First-principles data

AlAs (F-43m, No. 216), perfect dislocation of pure screw character, Burgers vector 1/2⟨110⟩, line along ⟨110⟩, lowest core structure found, dipole array with cores 19 Å apart by r2SCAN meta-GGA (remark: not checked against measurements) -> prelogarithmic elastic factor 0.336 eV/Å, excess volume per unit length (mean of two unlike cores) 2.5 Å³/Å